- a-InGaZnO4, reaction Ga-O + NH3 → Ga-NH2 + H-O of one molecule with one Ga-O bond, local environment of one typical 1.84 Å bond: 4 O around the attacked Ga, 2 Ga and 1 Zn around the leaving O, whose remaining bonds make 118° and 122° with that bond: r2SCAN+rVV10 (remark: a learned potential made the glass; other bonds change too) zero-point correction to the energy of the molecule beside the bond before it reacts (relative to the free gas and the empty glass) 0.16 eV
- B- and P-doped silica glass with B:P:Si = 3:2:14 (simulated as Si28B6P4O75), reaction Si-O + HBr → Si-Br + H-O of one molecule with one Si-O bond, single typical site: bond length 1.61 Å, Si under attack with 4 O neighbors, departing O with 2 Si neighbors and a bond angle of 150°: r2SCAN+rVV10 (remark: the glass is a bond-switching model) zero-point correction to the energy of the molecule beside the bond before it reacts (relative to the free gas and the empty glass) 0.05 eV, zero-point correction to the reaction energy (from the free gas and the empty glass) 0.14 eV